1. monoclinic Cu$_3$InP$_2$O$_8$ [C2/m]: GGA-PBEsol (remark: doubtful) hole effective mass m$_h$* harmonically averaged over directions 6.980 m₀
2. orthorhombic PbTi$_2$O$_5$ [Pmmn]: r2SCAN meta-GGA hole effective mass m$_h$* harmonically averaged over directions 1.552 m₀
3. Zr3GeO8 [P-43m]: HSE06 hybrid DFT (remark: doubtful) hole effective mass m$_h$* harmonically averaged over directions 2.796 m₀
4. Li2RaGeTe4 [I-42m]: r2SCAN meta-GGA hole effective mass m$_h$* harmonically averaged over directions 0.599 m₀
5. monoclinic ZnGa$_2$PoTe$_3$ [Cm]: v2-sregTM hole effective mass m$_h$* harmonically averaged over directions 0.258 m₀
6. triclinic Co$_8$P$_8$Te$_5$Se$_3$ [P1]: GGA-PBEsol (remark: doubtful: the gap is so narrow that the bands may be inverted) hole effective mass m$_h$* harmonically averaged over directions 0.483 m₀
7. triclinic Y$_4$HfZr$_2$O$_{12}$ [P-1]: r2SCAN meta-GGA (remark: doubtful) hole effective mass m$_h$* harmonically averaged over directions 2.040 m₀
8. AlCl3 [R-3], sheet, 1 layer: optB88-vdW hole effective mass m$_h$* harmonically averaged over directions 1.897 m₀
9. monoclinic Mo$_2$S$_3$Te [C2/m], 2D sheet, 3-layer stack: r2SCAN+D3(BJ)-ATM hole effective mass m$_h$* harmonically averaged over directions 0.861 m₀
10. monoclinic YHSe$_2$ [P2$_1$/m]: r2SCAN+D3(BJ) hole effective mass m$_h$* harmonically averaged over directions 0.622 m₀
11. hexagonal lithium niobite [P6$_3$/mmc]: r2SCAN meta-GGA hole effective mass m$_h$* harmonically averaged over directions 0.661 m₀
12. Cd6S5Se [C222]: GGA-PBEsol hole effective mass m$_h$* harmonically averaged over directions 0.247 m₀, G$_{Hill}$ 17.21 GPa, Hill-averaged Young's modulus 47.10 GPa, highest Γ-point phonon frequency of the simulation cell 285.2 cm-1, Poisson's ratio (Voigt–Reuss–Hill average) 0.368, polycrystalline P-wave velocity 4.061 km s⁻¹
13. trigonal CsNaLi$_4$Bi$_2$ [P3m1]: TASK hole effective mass m$_h$* harmonically averaged over directions 0.441 m₀
14. trigonal Li$_2$HfBr$_6$ [P-31m]: TM (remark: doubtful) hole effective mass m$_h$* harmonically averaged over directions 1.386 m₀
15. monoclinic Lu$_4$Te$_3$S$_2$O$_2$ [C2]: mTASK hole effective mass m$_h$* harmonically averaged over directions 0.320 m₀
16. monoclinic SrCa$_5$Ga$_4$P$_8$ [C2]: GGA-PBEsol hole effective mass m$_h$* harmonically averaged over directions 0.285 m₀, Sr$_3$Ga$_2$P$_4$–Ca$_3$Ga$_2$P$_4$ mixing energy (C2/c endmembers as reference) 15.45 meV per atom
17. tetragonal Cu$_2$CrS$_4$ [P-42m]: LDA+U (remark: doubtful) hole effective mass m$_h$* harmonically averaged over directions 0.768 m₀
18. monoclinic Hg$_2$Zn$_8$S$_2$Te$_5$Se$_3$ [C2]: GGA-PBEsol hole effective mass m$_h$* harmonically averaged over directions 0.157 m₀, median photon energy of the optical transitions 4.158 eV, HgZn$_4$SSe$_4$–HgZn$_4$STe$_4$ mixing energy (I-4m2 endmembers as reference) 11.16 meV per atom
19. triclinic Li$_4$Si$_2$Se$_3$S$_3$ [P1]: DFT-LDA hole effective mass m$_h$* harmonically averaged over directions 0.885 m₀, Li$_2$SiS$_3$–Li$_2$SiSe$_3$ mixing energy (Cmc21 endmembers as reference) 4.787 meV per atom
20. Sr2AuN [R3m]: DFT-LDA hole effective mass m$_h$* harmonically averaged over directions 2.689 m₀
21. TiSnGe₂O₈ [Immm]: r2SCAN meta-GGA hole effective mass m$_h$* harmonically averaged over directions 1.533 m₀, SnGeO$_4$–TiGeO$_4$ mixing energy (Cmmm endmembers as reference) 16.71 meV per atom
22. Na2PtI6 [R-3]: r2SCAN+D3(BJ) hole effective mass m$_h$* harmonically averaged over directions 0.638 m₀
23. PtTeCl2 [P-1]: rev-vdW-DF2 (remark: doubtful: two programs disagree under rev-vdW-DF2) hole effective mass m$_h$* harmonically averaged over directions 1.276 m₀
24. K2AgAuS2 [C2/m]: r2SCAN meta-GGA hole effective mass m$_h$* harmonically averaged over directions 0.983 m₀